Computed values

Compound & Symmetry & System & Method & Remark & Hf 4f core-level shift relative to the perfect crystal [eV] \\
\hline
HfSiO4 & I41/amd & F on O's site next to a vacancy of O, charge -1, atom: Hf with 6 O at 2.09 to 2.31 Å and 1 F at 2.21 Å, 2.2 Å from the defect & PBEsol ΔSCF on r2SCAN geometries & such values missed their lab check, which had only other elements; the frozen core may make Hf's shifts 10 to 20% too large & -0.91 \\